[DD-r²SCAN + one-dimensional multiphonon theory with HSE06 coupling] diamond cubic silicon in No. 227, Bi(Si)-Bi(Si) complex, μ_tot(q = +1) = 1 μB, μ_tot(q = 0) = 0 μB (remark: one charge is never the lowest (negative U); it has rearranged away from the named sites; the pair isn't bound at some charges; one vibration describes it poorly; from an extrapolated curve; near or past the s-wave limit, so it only shows fast capture; such values missed their lab check badly, and real capture can be far faster): electron-capture cross section of the +1 charge state at room temperature, direct multiphonon process = 4.2e-12 cm²
[r²SCAN on HSE06 geometries] c-indium oxide, Ti(In)-Zn(In) complex, charge +1, spin 1/2, on the In site with 6 O at a mean 2.19 Å and the In site with 6 O at a mean 2.19 Å, about C1 symmetry, nucleus: Ti with 6 O at 1.88 to 2.16 Å, part of the defect, 5.7 Å from the atom with the most spin (remark: transition-metal guests' couplings missed their lab check; a lower, rearranged state exists; in a test radical the isotropic part was over 25% off the all-electron value): isotropic part of the ⁴⁷Ti hyperfine tensor = 0.12 MHz, dipolar hyperfine constant T for ⁴⁷Ti (A∥ = a_iso + 2T) = -0.02 MHz
[DD-PBE0 on HSE06 geometries] beta-silicon nitride, Re(Si), charge +2, spin 1/2, about Cs symmetry, nucleus: Si with 4 N at 1.71 to 1.79 Å, 3.17 Å from the atom with the most spin: net unpaired spin inside the atomic Voronoi polyhedron = 0.007 electrons
[optB88-vdW//rev-vdW-DF2] elementary step Si2H6* → 2 SiH3* on a tetragonal MoSi2(112) slab with Si termination and 8.1 Cl/nm² preadsorbed, cell cross-section 1.24 nm^2 (remark: not checked against measurements; the surface itself rearranges; the layer rearranges into a higher form than its reference, and a lower one may exist; the layer has a lower arrangement that the search missed; may include a further rebuilding of the surface): reaction energy at infinite separation of the adsorbed species = 0.93 eV
[DFT-r2SCAN] cadmium sulfide in No. 186, wurtzite-type, sheared along [1-100] on (0001) with the remaining stresses relaxed to zero: ε⊥ (normal to the slip plane) at shear strain γ = 1.4% = 0.0 %, ε⊥ (normal to the slip plane) at shear strain γ = 3.5% = 0.0 %, ε⊥ (normal to the slip plane) at shear strain γ = 7% = 0.0 %, ε⊥ (normal to the slip plane) at shear strain γ = 10.5% = 0.0 %, ε⊥ (normal to the slip plane) at shear strain γ = 14% = 0.0 %, ε⊥ (normal to the slip plane) at shear strain γ = 17.5% = -0.1 %
[DFT-r2SCAN] amorphous Ga-Zn oxide (Ga:Zn = 1:5), O atom (bonded to 1 Ga and 3 Zn; 3.58 Å from the defect) at an O vacancy (charge +2; the missing O was bonded to 1 Ga and 3 Zn; nearest metals Zn at 2.0 Å, Zn at 2.4 Å, Zn at 2.6 Å, Ga at 2.6 Å and Zn at 3.0 Å) (remark: such values missed their lab check; a learned potential made the glass): ¹⁷O QCC (C_Q) = 3.78 MHz, asymmetry parameter η of the electric field gradient tensor = 0.40
[HSE06 on r²SCAN geometries] amorphous InGaO_x (In/Ga = 3/1), O atom (bonded to 2 In and 1 Ga; 2.65 Å from the defect) at an O vacancy holding two H (charge 0; as two H on metals; the missing O was bonded to 2 In and 2 Ga; nearest metals Ga at 1.8 Å, In at 2.3 Å, Ga at 2.5 Å, In at 2.6 Å and Ga at 3.5 Å) (remark: such values missed their lab check; a learned potential made the glass): ¹⁷O QCC (C_Q) = 6.25 MHz
[r²SCAN with a full core hole] amorphous In-Ga-Zn oxide (In:Ga:Zn = 2:3:1), O atom (neighbours Ga at 1.86 Å (which has 4 O), In at 2.12 Å (6 O), In at 2.30 Å (6 O), Zn at 2.39 Å (5 O)), defect-free, quenched sample 4, 1 eV broadening, energy scale calibrated to ZnO's measured peak (remark: such values missed their lab check; a learned potential made the glass): photon energy at which the O K-edge absorption cross section first reaches 0.25 Mb = 531.98 eV, center of gravity of the O K-edge absorption from 528 to 548 eV = 538.31 eV, energy of the 1st of 4 peaks in the oxygen K-edge X-ray absorption spectrum = 533.4 eV, photon energy of O K-edge absorption peak 2 of 4 = 535.5 eV, energy of the 3rd of 4 peaks in the O K-edge XAS spectrum = 538.0 eV, location of the 4th of 4 maxima in the O K-edge absorption cross-section = 543.8 eV
[DFT-PBEsol] GaN(10-10) passivated with one NH2 group on every outermost Ga and one H atom on every outermost N, band of the Hf-Cl stretch of Cl bonded to Hf (one mode per cell) at the reacting site after the step N-H* + HfCl4 → N-HfCl3* + HCl, supercell cross-section 1.0 nm² (remark: the product may have lower forms): vibrational frequency in the harmonic approximation = 367 cm-1
[r²SCAN ΔSCF] cubic scandium oxide, Al(Sc)-F(O) complex, charge +1, on the Sc site with 6 O at 2.12 Å, atom: F with 3 Sc at 2.16 to 2.27 Å, 1 Al at 2.29 Å and 5 O at 2.60 to 2.75 Å, part of the defect (remark: such values missed their lab check, which had only other elements): F 1s BE shift referenced to the fluorine-on-oxygen defect with charge +1 = -0.31 eV, F 1s BE shift due to initial-state effects, relative to the F-on-O defect at q = +1 = -0.26 eV, F 1s XPS shift due to final-state effects (referenced to fluorine substituting for oxygen in the +1 charge state) = -0.05 eV
[transition-state theory on r²SCAN+rVV10] α-cristobalite SiO2(101) surface with 4.9 single silanol groups/nm², reaction Ga-O-H* + Sn(NMe2)4 → Ga-O-Sn(NMe2)3* + HNMe2 (next cycle's ligand exchange; following O-H* + GaMe3 → O-GaMe2* + CH4 and then O-GaMe2* + H2O → O-GaMe(OH)* + CH4 and then O-GaMe(OH)* + H2O → O-Ga(OH)2* + CH4; the grafted Ga is bonded to one O and one OH of the surface), slab area 1.63 nm² per cell (remark: this method missed its lab check on barriers; a barrierless path may exist; a lower path may exist; the products lie above the transition state; the starting surface has a lower form): log10(kf/s⁻¹) at 100 °C starting from the adsorbed pre-reaction complex = 9.2, log10(kf/s⁻¹) at 200 °C starting from the adsorbed pre-reaction complex = 10.0, log10(kf/s⁻¹) at 300 °C starting from the adsorbed pre-reaction complex = 10.6, log10(kf/s⁻¹) at 400 °C starting from the adsorbed pre-reaction complex = 11.0
[ωB97X-D3(BJ)] the gas-phase ligand exchange Pt(CH2CHCH2)2 + AlH3 → PtH(CH2CHCH2) + AlH2(CH2CHCH2): length of the newly formed Pt–H bond in the first product = 1.61 angstrom, Mayer bond order of the first product's new platinum–hydrogen bond = 0.93, q_Pt (Hirshfeld, product 1) = 0.15 e, length of the newly formed Al–C bond in the second product = 2.01 angstrom, MBO(Al–C) for the new bond in the second product = 1.56, q_Hirshfeld(Al) in product 2 = 0.39 e
[LAK + Landauer transport] L1₂ Al3Sc Σ11 (113)[1-10] symmetric tilt grain boundary with Mo replacing Al, 0.9 solute atoms/nm² (remark: the same calculation in r2SCAN missed its lab check on pure metals' clean boundaries; may not be converged): solute-induced increase in specific grain boundary resistance = -0.11 fΩ m², area-specific resistance = 1.67 fΩ m², mean reflection coefficient for electrons = 48.7 %, Landauer–Büttiker conductance per unit area = 0.2925 ×10¹⁵ S/m²
[DD-PBE0 on HSE06 geometries] monoclinic HfO2 in P21/c, Y on Hf's site next to interstitial Cu, charge +1, spin 1/2, about C1 symmetry, nucleus: O with 1 Cu at 1.92 Å and 3 Hf at 2.14 to 2.21 Å, 1.92 Å from the atom with the most spin: ¹⁷O isotropic hyperfine coupling constant = -39.8 MHz, anisotropic ¹⁷O hyperfine coupling constant b (A∥ = a + 2b) = -16.8 MHz, e²qQ/h for ¹⁷O = -3.26 MHz, net unpaired spin inside the atomic Voronoi polyhedron = 0.093 electrons
[r²SCAN+rVV10] perovskite BaTiO3 with 1 Mg for Ti and 1 W for Ti in 8 formula units, lowest arrangement found, stress-free, space group Cm, pseudocubic axes a ≤ b ≤ c (remark: not checked against measurements; includes local shifts around the defects): polar displacement parallel to a averaged over titanium sites = 0.073 angstrom, mean polar displacement Δ_Ti along b = 0.073 angstrom, polar displacement parallel to c averaged over titanium sites = 0.121 angstrom
[r²SCAN on HSE06 geometries] 2H-aluminum nitride, Si(Al)-Zn(Al) complex, charge +1, spin 1/2, about C1 symmetry, nucleus: Al with 4 N at 1.87 to 1.90 Å, 1.9 Å from the atom with the most spin: ²⁷Al nuclear quadrupole coupling constant (NQCC) = 4.37 MHz, net unpaired spin inside the atomic Voronoi polyhedron = -0.003 electrons